First-principles data

| Compound | Symmetry | Functional | Result |
|---|---|---|---|
| Cs2AgZnF6 | P42/mnm | r2SCAN | density 5.53 g/cm³; cohesive energy 3.51 eV/atom |
| CaCdGe | P-62m | r2SCAN | density 5.43 g/cm³; energy above competing phases -62 meV/atom; cohesive energy 2.92 eV/atom; states at Fermi level 0.04 per eV per atom |
| ordered W0.5Mo0.5Se2 | Pmma | r²SCAN+rVV10 | volume 20.7 Å³ per atom |
| KAg2As | I41/amd | HSEsol | net magnetic moment 0.00 μB per atom |
| CaMgNiH4 | P213 | r2SCAN | theoretical least direct gap 2.25 eV |
| SrPtSn2Sb | I4mm | r2SCAN | density 8.00 g/cm³; cohesive energy 3.98 eV/atom; states at Fermi level 0.19 per eV per atom |
| TmIn2Sn | P4/mmm | r2SCAN | formation energy -0.44 eV per atom |
| Co2B2O5 | C2 | r²SCAN+U | largest atomic moment 2.50 μB; magnetisation 0.00 T; lead of parallel spins over the best other order -22 meV per magnetic atom |